compound; space group; system; method; remark; result
Sc2ZnSi2 (scandium zinc silicide); C2/m; -; Meep, on r2SCAN; -; "193 nm extinction ratio as a wire-grid polarizer 18.6 dB; pass-axis transmittance of the wire grid at 193 nm 33 %"
scandium tellurate (Sc2TeO6); P321; -; Meep, on r2SCAN with the gap of HSE06; -; "193 nm extinction ratio as a wire-grid polarizer 8.4 dB; pass-axis transmittance of the wire grid at 193 nm 53 %"
Cu5Cr2O10; P-1; -; Meep, on r2SCAN+U with the gap of HSE06; -; "193 nm extinction ratio as a wire-grid polarizer 33.3 dB; pass-axis transmittance of the wire grid at 193 nm 30 %"
intermetallic ZrAuGa; P-6m2; -; Meep, on r2SCAN; -; "193 nm extinction ratio as a wire-grid polarizer 20.5 dB; pass-axis transmittance of the wire grid at 193 nm 33 %"
NaV3O7 (sodium vanadium oxide); Pmmn; gap: HSE06, wavelength: 193, period: 100, width: 30, height: 150; an index that was given by hand; with an index that was given by hand; "193 nm extinction ratio as a wire-grid polarizer 25.8 dB; pass-axis transmittance of the wire grid at 193 nm 31 %; thin-film refractive index (n) at λ = 193 nm 1.95; film extinction coefficient at 193 nm 1.00"
V6O11 (vanadium oxide); P-1; -; Meep, on r2SCAN+rVV10; -; "193 nm extinction ratio as a wire-grid polarizer 42.8 dB; pass-axis transmittance of the wire grid at 193 nm 28 %"
intermetallic BaIn3Sn2; C2/m; -; Meep, on r2SCAN+rVV10; -; "193 nm extinction ratio as a wire-grid polarizer 3.6 dB; pass-axis transmittance of the wire grid at 193 nm 27 %"
Fe19Si12O48; P-1; -; Meep, on r2SCAN+U with the gap of HSE06; -; "193 nm extinction ratio as a wire-grid polarizer 11.4 dB; pass-axis transmittance of the wire grid at 193 nm 48 %"